| compound | symmetry | case | method | result | experimental value |
|---|---|---|---|---|---|
| cesium lithium mercury sulfide CsLiHgS₂ | #67 | - | r2SCAN+rVV10 | rms displacement at 298 K (Cs, a) 0.165 Å; rms displacement at 298 K (Cs, b) 0.154 Å; rms displacement at 298 K (Cs, c) 0.169 Å; rms displacement at 298 K (Li, a) 0.144 Å; rms displacement at 298 K (Li, b) 0.161 Å; rms displacement at 298 K (Li, c) 0.150 Å | - |
| SrCuScS3 | Cmcm | at 600 K | r2SCAN meta-GGA | lattice thermal conductivity (a) 2.1 W/(m K); lattice thermal conductivity (b) 1.1 W/(m K); lattice thermal conductivity (c) 1.2 W/(m K) | - |
| LiInS2 | Pna21 | - | r2SCAN meta-GGA | calculated least direct gap 2.76 eV | band gap = 3.6 eV |
| bismuth scandium oxide BiScO₃ | #161 | electrons | HSE06 with spin–orbit coupling | highest power factor over relaxation time (300 K) 9.7 ×10¹⁰ W/(m K² s); highest power factor over relaxation time (600 K) 24 ×10¹⁰ W/(m K² s); highest power factor over relaxation time (900 K) 35 ×10¹⁰ W/(m K² s) | - |
| Cs3Mo2O6F3 | P63/mmc | - | r2SCAN meta-GGA | rms displacement at 298 K (F, c) 0.134 Å; rms displacement at 298 K (F, perpendicular to c) 0.135 Å | - |
| Sr2ScSbO6 | P21/c | holes | r2SCAN with spin–orbit coupling | Seebeck coefficient at 900 K (doping 1e+18 per cm³) 857 μV/K; Seebeck coefficient at 900 K (doping 1e+19 per cm³) 659 μV/K; Seebeck coefficient at 900 K (doping 1e+20 per cm³) 461 μV/K; Seebeck coefficient at 900 K (doping 1e+21 per cm³) 263 μV/K | - |
| HSeY | #187 | electrons | HSE06 with spin–orbit coupling | Seebeck coefficient at 600 K (doping 1e+18 per cm³) -422 μV/K; Seebeck coefficient at 600 K (doping 1e+19 per cm³) -230 μV/K; Seebeck coefficient at 600 K (doping 1e+20 per cm³) -84 μV/K | - |
| zinc indium aluminum oxide Zn₃InAlO₆ | #160 | - | r2SCAN meta-GGA | rms displacement along one axis at 0 K (Zn) 0.041 Å; rms displacement along one axis at 0 K (In) 0.033 Å; rms displacement along one axis at 0 K (Al) 0.043 Å; rms displacement along one axis at 0 K (O) 0.052 Å | - |